DFT results

Calculations on CuTe(001) on a B(10-11) substrate with r2SCAN+rVV10 with HSE06 band edges (remark: this method failed a lab check: a barrier's change between two metals on one substrate) yield an electron Schottky barrier of 1.73 eV and a hole Schottky barrier of 0.32 eV. With r2SCAN+rVV10 with HSE06 band edges, we obtain for Pm-3m HfIr3(110) on Pmc21 ScAlN2(110) [wurtzite (10-10)] (remark: this method failed a lab check: a barrier's change between two metals on one substrate) an electron Schottky barrier of 2.14 eV and a hole Schottky barrier of 2.07 eV.